First-principles data

When a gold atom occupying a gallium lattice site (AuGa) in beta-Ga₂O₃ (space group C2/m) (charge 0, on the Ga site with 6 O at 1.94 to 2.07 Å) is calculated with r2SCAN, the Bader partial charge q on one oxygen atom lying 3.4 Å from the defect center is -1.29 e and the avg. Bader charge (4 Ga sites, 3.4 Å from defect center) is 1.91 e.
We ran r2SCAN on the magnesium-carbon pair (MgHf–CO) in ZrHfO₄ (space group Pc) (polar orthorhombic phase, Hf and Zr in alternate (001) planes, charge +2, on the O site with 2 Hf at 2.04 to 2.13 Å and 1 Zr at 2.17 Å) and found that its Bader partial charge q on one oxygen atom lying 4.1 Å from the defect center is -1.35 e, its Bader partial charge q on one oxygen atom lying 4.9 Å from the defect center is -1.32 e, its Bader partial charge q on one oxygen atom lying 5.1 Å from the defect center is -1.33 e and its Bader partial charge q on one oxygen atom lying 5.7 Å from the defect center is -1.33 e.
When an O atom (bonded to C, and to Si of the surface) of intact adsorbed acetone on dried amorphous SiO₂ surface with strained, exposed Si and a free OH density of 1.4 nm⁻² (coverage 0.69 per nm²) is calculated with r2SCAN on r2SCAN+rVV10 geometries (remark: one small patch, and a learned potential made the glass; the surface is metastable, as it has a lower form; at best metastable, as a reacted form is lower; less sure, as electrons probably drifted into a level that the hole pulls down), the Bader charge on core-ionised O, counting the hole's positive charge is -0.76 e and the core-hole-induced increase in the adsorbate's Bader electron count (overestimates CT) is 0.16.
We ran r2SCAN on the zinc-gallium pair (ZnGa–GaZn) in ZnGaInO₄ (space group P2/m) (Ga and Zn ordered in rows, charge 0, atom: O with 3 Ga at 1.92 to 1.94 Å and 1 Zn at 2.45 Å, 1.9 Å from the defect) and found that its ground-state Bader charge of O is -1.31 e and its O Bader charge variation ΔQ with respect to the perfect lattice is -0.01 e.
When the nitrogen-fluorine pair (Nᵢ–F_O) in monoclinic HfO₂ (charge 0, on the O site with 3 Hf at 2.04 to 2.14 Å) is calculated with r2SCAN, the Bader partial charge q on one oxygen atom lying 0.7 Å from the defect center is -0.87 e, the Bader partial charge q on one hafnium atom lying 1.6 Å from the defect center is 2.61 e, the Bader partial charge q on one oxygen atom lying 2.4 Å from the defect center is -1.29 e, the 2-atom average QTAIM charge for the lower-valued of 2 kinds of Hf site 2.7 Å from the defect centre is 2.60 e, the Hf QTAIM charge (single atom, 2.7 Å from the defect centre, higher-valued of 2 site types there) is 2.67 e and the Bader partial charge q on one oxygen atom lying 2.7 Å from the defect center is -1.35 e.
When an O atom (bonded to 3 Hf at 2.05 to 2.19 Å and 1 La at 2.55 Å; bonded to the added La; 4.2 Å into the monoclinic HfO2(001) from the electrode's outer plane) at La on Hf's site (2.8 Å into the monoclinic HfO2(001) from the electrode's outer plane) in a stack of monoclinic HfO₂(001) sandwiched between Ti₃AlC(001) electrodes is calculated with r2SCAN (remark: one small model of the interface; the stack's own moments are left out), the ground-state Bader charge of O is -1.36 e and the number of electrons gained by the core-ionized atom in bands within ~1 eV of EF is 0.00.
When a magnesium atom occupying a scandium lattice site (MgSc) in cubic Sc₂O₃ (space group Ia-3) (charge -1, on the Sc site with 6 O at 2.12 Å, atom: O with 3 Sc at 2.05 to 2.13 Å and 1 Mg at 2.13 Å, 2.1 Å from the defect) is calculated with r2SCAN, the ground-state Bader charge of O is -1.41 e and the O Bader charge variation ΔQ with respect to the perfect lattice is -0.03 e.
We ran r2SCAN on r2SCAN+rVV10 geometries on a surface O atom (bonded to 3 Mo, and to Si of the adsorbate; 0.3 Å above the adsorbate-free surface's top heavy atom) beside reacted SiHMe3 (split into C3H9Si (on O) and H (on Mo)) on Mo(110), with half a layer of O in threefold hollows (2×1) (coverage 0.89 per nm²) (remark: other products may be lower) and found that its ground-state Bader charge of O is -1.42 e and its Bader charge on core-ionised O, counting the hole's positive charge is -0.91 e.